When C4H10N3O5P (space group P-1) is calculated with r2SCAN+rVV10, the distance to the next valence band is 0.00 eV.

When SrHg$_2$CdF$_8$ (space group No. 119) is calculated with r²SCAN, the distance to the next valence band is 0.07 eV.

We ran r2SCAN+rVV10 on C7H15ClN2O4 (space group P1) and found that its distance to the next valence band is 0.18 eV.

When CsLaZn$_2$Cl$_8$ (space group No. 148) is calculated with r2SCAN+rVV10, the distance to the next valence band is 0.00 eV.